Calculated properties

Formula  Space group  System  Method  Remark  Result  lab value
tetragonal NiPtFe6  P4/mmm  biaxial ε_∥ = +1%, (001) plane  DFT-PBEsol  -  cell volume per atom 12 Å^3/atom  -
HfTiPtSe6  P3m1  -  vdW-DF  -  density of states N(E) averaged over approximately E_F ± 0.2 eV 0.193 states/eV per atom  -
trigonal FeMnTe2  P-3m1  +1% (0001) biaxial strain, out-of-plane dimension fixed  r2SCAN+rVV10  -  density of states N(E) averaged over approximately E_F ± 0.2 eV 0.333 states/eV per atom; near-E_F spin polarization 68.04 %; maximum local spin moment 3.910 μB  -
rhombohedral Pb2Rh3S2  R-3m  biaxial ε_∥ = +2%, (0001) plane  DFT-PBE  -  density of states N(E) averaged over approximately E_F ± 0.2 eV 0.583 states/eV per atom  -
cubic ZrHfSrEuO6  F-43m  -  PET-OMat-S (machine-learned potential)  -  cell volume per atom 14 Å^3/atom  -
trigonal Zn2SSe  P3m1  biaxial ε_∥ = +3%, (0001) plane  DFT-PBEsol  -  cell volume per atom 22 Å^3/atom  -
orthorhombic SnSiO4  Pmn21  -  rigid-ion Morse (force field)  -  cell volume per atom 10 Å^3/atom  -
CdSiCS  P3m1  -  DFT-PBEsol  -  cell volume per atom 15 Å^3/atom  -
monoclinic In2SbBr  Cm  -  PBE+D3(BJ)  -  electron band mass 0.21 m₀  -
GaSe  -  sheet, on the lattice of GaTe  HSE06+D3(BJ)  -  valence band maximum below the vacuum level 6.1 eV  -
orthorhombic Zr2CaSrO6  Imm2  -  DFT-PBEsol  doubtful: it includes the strain energy of another functional's geometry  formation energy from the elements -3.4 eV per atom  -
Ba2IrO4  I4/mmm  +3% uniaxial strain along [100], other dimensions held  MACE-MPA-0 (machine-learned potential)  -  E_strained − E_unstrained 5.862 meV atom⁻¹; stress along the uniaxial loading direction (positive for tension) 3.726 GPa  -
tetragonal TiSnPbSrO6  I-4  -  DFT-r2SCAN  doubtful  electron band mass 0.73 m₀  -
tetragonal ZrCoP2  P4/nmm  +1% axial strain in the [001] direction  revPBE  -  density of states N(E) averaged over approximately E_F ± 0.2 eV 0.617 states/eV per atom  -
ZnSnO3  C2/m  -1.5% uniaxial strain along [001]  PW91  -  E_strained − E_unstrained 0.812 meV atom⁻¹; stress along the uniaxial loading direction (positive for tension) -1.367 GPa  -
tetragonal In2Sc5N7  I4/mmm  biaxial ε_∥ = -1%, (110) plane  DFT-PBE  -  cell volume per atom 12 Å^3/atom  -
rhombohedral Sn3TiS4Te4  R3m  -  DFT-PBEsol  -  formation energy from the elements -0.4 eV per atom  -
HfSi5C3Ge3  Pm  -  DFT-PBEsol  -  density of states N(E) averaged over approximately E_F ± 0.4 eV 0.298 states/eV per atom  -
orthorhombic GaAlCo2Ag2O6  Pmm2  FM  DFT-PBE  -  length of lattice vector a 3.354 Å; unit-cell edge length b 3.845 Å; c lattice constant 10.88 Å; theoretical density 6.230 g/cm^3; average nearest-neighbor distance 2.003 Å  -
rhombohedral Ta2Ti2ZrN5  R3m  -  PET-MAD-S 1.6 (machine-learned potential)  -  isotropic shear modulus μ (Hill approximation) 120.3 GPa; Hill Young's modulus E_H 309.2 GPa; second-order elastic constant C11 370.4 GPa; second-order elastic constant C12 139.6 GPa; second-order elastic constant C13 191.0 GPa; second-order elastic constant C33 378.1 GPa  -
B1 hafnium mononitride  -  -  DFT-PBE  without LO-TO splitting  ω_max(Γ) 490 cm^-1  -
tetragonal TaBiLaKO6  P4mm  -  MACE-MPA-0 (machine-learned potential)  -  cell volume per atom 16 Å^3/atom  -
rhombohedral SnZn2GeO6  R3  biaxial ε_∥ = -2.4%, (0001) plane  optB88-vdW  -  E_strained − E_unstrained 14.82 meV atom⁻¹; mean in-plane stress σ_∥ (positive = tensile) -9.153 GPa  -
orthorhombic TiZrHf2O8  Pmm2  at 3 GPa  PET-OMAD-S+D3(BJ) (machine-learned potential)  -  cell volume per atom 10 Å^3/atom  -
monoclinic Ga3Sc2YN6  Cm  -  DFT-PBEsol  -  cell volume per atom 11 Å^3/atom  -
calcite-type scandium orthoborate  -  -  MACE-MPA-0 (machine-learned potential)  -  second-order elastic constant C44 64.80 GPa; Poisson's ratio (Voigt–Reuss–Hill average) 0.285; longitudinal sound speed in the polycrystalline material 8.672 km s⁻¹; transverse acoustic velocity v_T in polycrystalline form 4.758 km s⁻¹; θ_D^el 725.5 K  -
GeSiO4  Cmmm  +2% biaxial strain in the (001) plane  PET-OMat-S (machine-learned potential)  without LO-TO splitting  ω_max(Γ) 805 cm^-1  -
ZrWMo2Si4  Pmm2  -  PET-OMat-S (machine-learned potential)  -  cell volume per atom 16 Å^3/atom  -
trigonal Cd4SSeTe2  P3m1  P3m1 configuration, 40% heteroatomic pairs  SevenNet-l3i5 (machine-learned potential)  -  cell volume per atom 32 Å^3/atom  -
tetragonal barium titanium oxide  -  biaxial ε_∥ = -1%, (001) plane  DFT-HSE06  -  computed energy gap 3.4 eV  unstrained BaTiO3 (perovskite, P4mm): band gap = 3.3 eV (approximate)
PtNiSi  F-43m  -3% biaxial strain in the (110) plane  DFT-PBEsol  -  cell volume per atom 13 Å^3/atom  -
trigonal Al2GaAs3  P3m1  -  PBE0@PBE  -  computed energy gap 2.6 eV  -